Calculated properties

| formula | case | method | remark | result |
|---|---|---|---|---|
| non-crystalline As₂Se₃ | reaction As-Se + HF → As-F + H-Se of one molecule with one As-Se bond, typical-bond average, N = 3 | r2SCAN+rVV10 | barely checked against measurements; a learned potential made the glass; probably about 0.2 eV too low, to judge by coupled cluster on molecules; at some sites a higher saddle may lie on the way | E_TS (vs. free gas + empty glass) 0.97 eV; E_TS − E(lowest state of the molecule beside the bond) 1.37 eV |
| amorphous SiCN:H with a hydrogen content of 21 at.% (simulation cell Si₄₆N₃₂C₂₆H₂₈) | reaction Si-C + H2 → Si-H + H-C of one molecule with one Si-C bond, lowest value found among bonds of this type | rev-vdW-DF2 on r2SCAN+rVV10 geometries | barely checked against measurements; the glass is a bond-switching model; this glass's gap and easiest reactions may be those of defects; probably about 0.2 eV too low, to judge by coupled cluster on molecules | E_TS (vs. free gas + empty glass) 1.49 eV |
| non-crystalline ZnSnO₃ | reaction Zn-O + NH3 → Zn-NH2 + H-O of one molecule with one Zn-O bond, one scissile bond of 2.01 Å picked for a low-energy TS, attacked Zn centre bearing 4 O, departing O bearing 2 Sn and 1 Zn at 98° and 132° to the scissile bond | rev-vdW-DF2 on r2SCAN+rVV10 geometries | barely checked against measurements; a learned potential made the glass; other bonds change too; probably about 0.2 eV too low, to judge by coupled cluster on molecules; the search is unsure in glasses with a metal; the energy may include a settling of the glass; a higher saddle may lie on the way | E_TS (vs. free gas + empty glass) 1.11 eV |
| Si(100)-(2×1) slab fully Cl-capped at the dimers, one Cl per dimer atom | etch step (*Ge)2(*SiCl)SiCl + Cl(g) → (*Ge)(*SiCl)SiCl2 + *Ge• (Cl• breaking the Si-Ge back bond, from the Si side; Ge in place of two of the site's Si neighbours), in-plane supercell area: 1.18 nm2 | HSE06-D3(BJ)//r2SCAN+rVV10 with a ωB97M-V cluster correction | r2SCAN+rVV10 missed its lab check on barriers; semilocal DFT tends to lower or remove radicals' barriers; the saddle covers only part of the step; the saddle may be that of another motion; without the halogen atom's spin-orbit coupling | energy of the TS referenced to the separated reactants -0.06 eV |
| non-crystalline InGaZnO₄ | reaction Zn-O + H2 → Zn-H + H-O of one molecule with one Zn-O bond, for one 2.06 Å bond taken as typical, with O (coordinated to 2 Zn and 2 In, at 84°, 115° and 138° to the bond) displaced from the attacked Zn (5-fold coordinated by O) | PBE0-D3(BJ) on r2SCAN+rVV10 geometries | barely checked against measurements; a learned potential made the glass; probably about 0.2 eV too low, to judge by coupled cluster on molecules; the search is unsure in glasses with a metal; reducing the cations instead may be far more favourable | E_TS (vs. free gas + empty glass) 1.48 eV; E_TS − E(lowest state of the molecule beside the bond) 0.98 eV |
| amorphous silicon oxycarbide with 9% C and no H (modelled as Si42C10O64) | reaction Si-O + HBr → Si-Br + H-O of one molecule with one Si-O bond, at one 1.66 Å bond picked as typical, with the attacked Si bonded to 3 O and 1 C, and the leaving O to 2 Si at an angle of 129° to the bond | r2SCAN+rVV10 | barely checked against measurements; the glass is a bond-switching model; probably about 0.2 eV too low, to judge by coupled cluster on molecules; the attacked bond doesn't fully break | E_TS (vs. free gas + empty glass) 1.70 eV; E_TS − E(lowest state of the molecule beside the bond) 2.10 eV |
| α-cristobalite SiO2(101) with 4.9 single silanols per nm² | etch step (*NH)SiF(CH3)2 + HF(g) + NH3(g) → *NH2 + NH3(g) + SiF2(CH3)2(g) (HF breaking the last Si-N back bond, with NH3 as the proton's relay), 1.63 nm² cell | RPBE//r2SCAN+rVV10 | r2SCAN+rVV10 missed its lab check on barriers; a higher saddle may lie on the way | ΔE‡ measured from the separated reactants -0.11 eV; E(TS) − E(adsorbed products) 0.66 eV |
| amorphous Si₂₈B₆P₄O₇₅ (BPSG, 3 B : 2 P : 14 Si) | reaction Si-O + HCl → Si-Cl + H-O of one molecule with one Si-O bond, one typical bond, r = 1.61 Å, θ(Si–O–Si) = 150°, nearest neighbors of attacked Si: 4 O, of leaving O: 2 Si | r2SCAN+rVV10 | barely checked against measurements; the glass is a bond-switching model; probably about 0.2 eV too low, to judge by coupled cluster on molecules | E_TS (vs. free gas + empty glass) 1.56 eV; E_TS − E(lowest state of the molecule beside the bond) 1.95 eV |